When RbCu2TaTe4 (Ama2) is calculated with r²SCAN, the total magnetic moment per atom is 0.00 μB/atom.

We ran r²SCAN on Cu6FeSnS8 (F-43m) and found that its total magnetic moment per atom is 0.13 μB/atom.

We ran r²SCAN on YNi4In6 (I-42m) and found that its total magnetic moment per atom is 0.00 μB/atom.

When Cs2Sb3Te6 (C2/m) is calculated with r²SCAN+rVV10, the total magnetic moment per atom is 0.00 μB/atom.

When Ti5NbC5 (C2/m) is calculated with r²SCAN, the total magnetic moment per atom is 0.00 μB/atom.

When K2PbIn2O6 (Cmcm) is calculated with r²SCAN, the total magnetic moment per atom is 0.00 μB/atom.

We ran r²SCAN+rVV10 on HfGeTe3 (Pnma) and found that its total magnetic moment per atom is 0.00 μB/atom.

We ran r²SCAN on CoNb3S6 (P6322) and found that its total magnetic moment per atom is 0.00 μB/atom.